DFT results

CrKCl2F in P4/mmm; r²SCAN+U; L* (CIELAB colour): 43; CIELAB red-green coordinate a*: -1; CIELAB yellow-blue coordinate b*: 30; chroma C*: 30
AgLuCsTe3 in Cmcm; r²SCAN+rVV10; L* (CIELAB colour): 46; CIELAB red-green coordinate a*: -3; CIELAB yellow-blue coordinate b*: -16; chroma C*: 17
CuYSi in P-6m2; DFT (r2SCAN); L* (CIELAB colour): 77; CIELAB red-green coordinate a*: 3; CIELAB yellow-blue coordinate b*: 38; chroma C*: 38
CuAgZn in P4/nmm; DFT (r2SCAN); L* (CIELAB colour): 96; CIELAB red-green coordinate a*: -9; CIELAB yellow-blue coordinate b*: 28; chroma C*: 29
RuBaAsF in P4/nmm; DFT (r2SCAN); L* (CIELAB colour): 70; CIELAB red-green coordinate a*: 4; CIELAB yellow-blue coordinate b*: 13; chroma C*: 14
Ga2Mo3VC2 in P3m1; DFT (r2SCAN); L* (CIELAB colour): 73; CIELAB red-green coordinate a*: -1; CIELAB yellow-blue coordinate b*: -1; chroma C*: 1
La2ON in R-3m; DFT (r2SCAN); L* (CIELAB colour): 47; CIELAB red-green coordinate a*: 70; CIELAB yellow-blue coordinate b*: 16; chroma C*: 72
IrCuGe4 in I4/mcm; DFT (r2SCAN); L* (CIELAB colour): 80; CIELAB red-green coordinate a*: 1; CIELAB yellow-blue coordinate b*: 0.00; chroma C*: 1